LAK ΔSCF on r2SCAN geometries run on amorphous InGaZnO4 of low density (5.53 g/cm³), In atom (with a share of the trapped electrons; neighbours O at 2.11, 2.17, 2.21 and 2.54 Å; nearest metal Zn at 2.73 Å; 1.75 Å from the defect) at an O vacancy holding one H (charge -1; as H on metal; the missing O was bonded to 3 In and 1 Ga; nearest metals Zn at 1.4 Å, In at 1.8 Å, In at 2.3 Å, Ga at 3.0 Å and Ga at 3.5 Å) (remark: not checked against measurements; a learned potential made the glass; metals trap two of the electrons, and in HSE06 such forms are almost never as stable as charge +1; includes a lasting rearrangement of the glass; without the cell's charged background, about 0.2 eV higher per unit of positive charge) finished: XPS chemical shift ΔE_b of the In 3d level relative to its mean in the defect-free film = -0.20 eV